Formula & Space group & Case & Functional & Remark & Isotropic ⁹¹Zr hyperfine coupling a [MHz] \\
\hline
m-ZrO2 & - & substitutional Cl impurity at the O site complexed with an interstitial F atom, charge -1, spin 1/2, on the O site with 3 Zr at a mean 2.09 Å, about C1 symmetry, nucleus: Zr with 7 O at 2.05 to 2.28 Å, 5.63 Å from the atom with the most spin & DD-PBE0 on HSE06 geometries & hardly checked against measurements for such a metal; much of the isotropic part may be the PAW potential's error; the isotropic part is numerically unsure by about 3 MHz; the orbital term is left out, and may be large; the isotropic part lacks core polarization & -4.45 \\
ZrHfO4 & No. 7 & substitutional Mg impurity at the Hf site complexed with an O monovacancy, polar orthorhombic phase, Hf and Zr in alternate (001) planes, charge -1, spin 1/2, on the O site with 2 Hf and 1 Zr at a mean 2.11 Å, about C1 symmetry, nucleus: Zr with 6 O at 2.02 to 2.23 Å, with the most spin & HSE06 hybrid DFT & the isotropic part is numerically unsure by about 3 MHz; the isotropic part lacks core polarization & -93.0 \\